First-principles data

Calculations on Ta-site Fe (site 2 of 2) in monoclinic TaSe3 (tantalum selenide) in No. 11 (1 in 8) with PBEsol+DMFT yield a long-time d-shell moment in the paramagnet (maximum over sites) of 2.674 Bohr magnetons and a largest unscreened (instantaneous) d-shell local moment of 2.895 Bohr magnetons. Calculations on D011 NiAl3 with PBEsol+DMFT yield a long-time d-shell moment in the paramagnet (maximum over sites) of 0.024 Bohr magnetons and a largest unscreened (instantaneous) d-shell local moment of 0.943 Bohr magnetons. Calculations on triclinic Ni2SeTe2(100) surface in No. 2 (10.9 Å film) with PBEsol+DMFT yield a long-time d-shell moment in the paramagnet (maximum over sites) of 0.120 Bohr magnetons, a largest unscreened (instantaneous) d-shell local moment of 1.026 Bohr magnetons and an effective mass enhancement of 1.240. Calculations on Ni substituting for Zn in ZnC in P63/mmc (6.25% Ni) with PBEsol+DMFT yield a long-time d-shell moment in the paramagnet (maximum over sites) of 0.016 Bohr magnetons and a largest unscreened (instantaneous) d-shell local moment of 0.789 Bohr magnetons. With PBEsol+DMFT, we obtain for a substitutional Nb impurity in hcp Al in No. 194 (3.12% Nb) a long-time d-shell moment in the paramagnet (maximum over sites) of 0.120 Bohr magnetons and a largest unscreened (instantaneous) d-shell local moment of 1.755 Bohr magnetons. With PBEsol+DMFT, we obtain for tetragonal NbVGe2Sb2 in No. 99 a long-time d-shell moment in the paramagnet (maximum over sites) of 0.174 Bohr magnetons, a largest unscreened (instantaneous) d-shell local moment of 1.870 Bohr magnetons and an effective mass enhancement of 1.194. With PBEsol+DMFT, we obtain for orthorhombic Na2FeSe2 (sodium iron selenide) in No. 72 (remark: not the ground state) a long-time d-shell moment in the paramagnet (maximum over sites) of 3.762 Bohr magnetons and a largest unscreened (instantaneous) d-shell local moment of 3.798 Bohr magnetons. Calculations on triclinic W-Co compound WCo in No. 2 with PBEsol+DMFT yield a long-time d-shell moment in the paramagnet (maximum over sites) of 0.177 Bohr magnetons, a largest unscreened (instantaneous) d-shell local moment of 1.469 Bohr magnetons and an effective mass enhancement of 1.241.